DFT results

1. Ni3Rh3Al2 [Pmmm], with the lattice vectors of Pt3Rh3Al2: r2SCAN density of states within about 0.2 eV of the Fermi level 0.999 states/eV per atom, spin polarisation near the Fermi level -30.10 %, largest spin moment on one atom 0.737 μB
2. VC (vanadium carbide) [P6_3/mmc], initially wurtzite: r2SCAN density of states within about 0.2 eV of the Fermi level 0.652 states/eV per atom, mean Fermi velocity 3.761 10⁵ m/s